DFT results

Pd$_4$PbGeAs$_2$ (Imm2), face: (1 0 0)
functional: r2SCAN+rVV10
E$_{surf}$ of the energetically most favourable (100) termination: 0.98 J/m²
Φ_(100) (most stable termination): 4.18 eV

LiMg$_2$Ag$_2$(105) surface (I4/mmm)
functional: r²SCAN
work function: 3.76 eV

MgZr3Ni8 (R3m), (0001) surface, no spin
functional: r²SCAN
surface energy σ: 1.98 J/m²

Sr4Au3Zn (Pmm2), (010) surface, slab: large
functional: BEEF-vdW, on RPBE's structures
ΔE_COOH* (BEEF-vdW): -1.43 eV
ΔE_HCOO* (BEEF-vdW): -3.20 eV
BEEF-vdW adsorption energy difference (COOH minus HCOO): 1.77 eV

cubic cesium sodium lanthanum bromide
functional: r2SCAN+rVV10
theoretical density: 4.00 g/cm³
ΔE vs. competing phases: 24 meV per atom
crystal binding energy relative to isolated atoms: 3.69 eV atom⁻¹
lab value: Cs2NaLaBr6 (elpasolite): density = 3.93 g/cm³ (single crystal, Ce-doped)

GeNbTe$_6$ (C2/m)
functional: r2SCAN+rVV10
theoretical density: 6.61 g/cm³
ΔE vs. competing phases: 25 meV per atom
crystal binding energy relative to isolated atoms: 3.46 eV atom⁻¹
total DOS at the Fermi energy: 0.43 per eV per atom

Li$_2$Mn$_2$C$_{12}$O$_{12}$·2H$_2$O (P2$_1$/c)
functional: HSE06
calculated minimum direct band gap: 4.19 eV

TiTa$_2$C$_3$(103) surface (Immm)
functional: RPBE
remark: on (103), next to C and Ta
DFT-RPBE H$_2$ dissociation barrier starting from the gas-phase molecule: 0.682 eV
RPBE transition-state energy for H$_2$ dissociation: 0.68 eV
E$_{ads}$(dissociated H$_2$, adjacent fragments, RPBE): 0.46 eV

Tb2ZrAl9 (P4/mmm)
functional: r²SCAN
r.m.s. velocity on the Fermi surface: 8.54 10⁵ m/s
plasma energy along the a direction: 5.33 eV
Drude plasma frequency for E ∥ b: 5.33 eV
plasma energy along the c direction: 5.11 eV

LiCuGa$_2$Te$_4$ (I$\bar{4}$)
functional: HSE06
magnetic moment per atom: 0.00 Bohr magnetons per atom

STAS (Sr$_3$Al$_3$TaSi$_2$O$_{14}$)
functional: r²SCAN
magnetic moment per atom: 0.00 Bohr magnetons per atom

FeTaTe2 (P21/c)
functional: r2SCAN+rVV10
barrier height for layer gliding: 4.34 meV/Å^2
sliding energy barrier (higher value if there are two interlayer gaps): 4.34 meV/Å^2

SrBi$_2$O$_6$ (P$\bar{3}$1m)
functional: r²SCAN
Wulff shape elongation: 1
flatness of the equilibrium crystal shape: 1.23
average surface energy of the equilibrium crystal shape: 0.79 J/m²
E$_f$ of a 5 nm nanoparticle: -1.390 eV atom⁻¹
Wulff shape sphericity Ψ: 0.92

Ba16SbP7O24N8 (Cm)
functional: r2SCANh
calculated bandgap energy: 4.16 eV

Dy$_2$SbSe (Pmmn)
functional: r²SCAN
cell volume per atom: 26.6 Å3/atom

CrF3 (R-3c)
functional: r2SCAN+U
E$_f$: -3.04 eV atom⁻¹
lab value: formation enthalpy = -265.2 kcal/mol (298 K)

CaScH5 (C2/c)
functional: G0W0 from r2SCAN
one-shot GW band gap: 2.97 eV

scheelite-type lead molybdate
functional: r²SCAN
modulus of rigidity: 26 GPa
E-modulus: 70 GPa
lab value: shear modulus = 24.45 GPa (298 K, Hill average from single-crystal elastic constants, ultrasonic pulse), Young's modulus = 66 GPa

Sc2GeO2 (I4/mmm)
functional: r2SCAN+rVV10
cell volume per atom: 15.7 Å3/atom

CrAs (chromium arsenide) (P6$_3$/mmc)
functional: r²SCAN
E$_f$: -0.40 eV atom⁻¹

antiperovskite Ca3SnO (Pm-3m), As on O's site
functional: the study of a defect (r2SCAN, against HSE06's band edges)
defect formation energy at mid-gap under the most favorable growth conditions: 2.29 eV

Zr$_3$CdO (Cmcm)
functional: r²SCAN
E$_f$: -1.22 eV atom⁻¹

chalcopyrite magnesium germanium phosphide
functional: r²SCAN
theoretical density: 2.99 g/cm³
ΔE vs. competing phases: 4 meV per atom
crystal binding energy relative to isolated atoms: 3.49 eV atom⁻¹
lab value: MgGeP2 (sphalerite, F-43m): density = 2.92 g/cm³ (298 K, X-ray)

NaBC (P6$_3$/mmc)
functional: TASK
calculated offset of the lowest direct gap above the band gap from the TASK meta-GGA: 0.57 eV